DFT results

ruthenium substituting for cobalt at the coincidence interface between Si-terminated CoSi$_2$(111) and Si-terminated 3C-SiC(111), 1 solute per 1.10 nm², 9:13 surface unit cell match, twist angle 13.9°, SiC strain 1.5% and 1.5% by r²SCAN (remark: not checked against measurements; an idealized interface, with no sites tried inside the SiC; includes a transfer of charge that parted faces wouldn't have) -> free-surface segregation energy from a substitutional site in bulk CoSi2 (negative if bound) (solute on the SiC fracture surface) 0.96 eV